formula & space group & case & measured & theory & theoretical lowest direct bandgap [eV] \\
\hline
ordered InSe0.5S0.5 & Pmn21, #31 & (100) facet, thickness t = 6.1 Å & - & HSE06@PBE & 1.477 \\
In2GaAl2As5 & Cm, #8 & (010) facet, thickness t = 4.1 Å & - & HSE06@PBE & 2.481 \\
ordered Cd0.5Hg0.5S & Pca21, #29 & (100) facet, thickness t = 7.2 Å & - & HSE06@PBE & 2.159 \\
BiSbTe3 & P21/m, #11 & ultrathin sheet, thickness 1 layer & - & PBE0@PBE & 1.996 \\
YSc2AlN4 & C2/m & (010) surface, 8.0 Å film & - & PBEsol & 0.949 \\
Mg3SSeTe & P3m1, #156 & - & - & PBEsol & 1.353 \\
Al3AsSb2 & Imm2 & (010) surface, 19.0 Å film & - & PBE0@PBE & 2.257 \\
Ge6Si & C2/m, #12 & (001) facet, 9.2 Å slab, dangling bonds saturated with H & - & PBE0@PBE & 2.361 \\
cuprite (Cu2O) & - & - & band gap 2.2 eV (cuprite) & HSE06 & 1.934 \\
ordered Sn0.5Ge0.25Si0.25 & R3m, #160 & (11-20) facet, 4.3 Å slab, dangling bonds saturated with H & - & PBE+D3 & 1.946 \\
2H-SnS2 & - & - & smallest direct gap 2.88 eV (CdI2 type (C6), direct transition, optical absorption) & PBE0@PBE & 3.283 \\
antifluorite Mg2Ge & Fm-3m & - & smallest direct gap 1.6 eV (fluorite, Γ15 to Γ1 transition, from optical spectra) & HSE06+D3(BJ) & 1.754 \\
Pb3SnO4 & Pmm2, #25 & - & - & HSE06@PBE & 2.881 \\
bronze-phase TiO2 & - & (001) facet, thickness t = 19.0 Å & bulk TiO2 (anatase, I41/amd): smallest direct gap 3.5 eV & HSE06 & 4.218 \\
GeSi2 & P3m1, #156 & (11-20) facet, 3.9 Å slab, dangling bonds saturated with H & - & PBEsol & 2.055 \\
KNaGeF6 & F-43m, #216 & (110) facet, thickness t = 11.7 Å & - & HSE06@PBE & 7.583 \\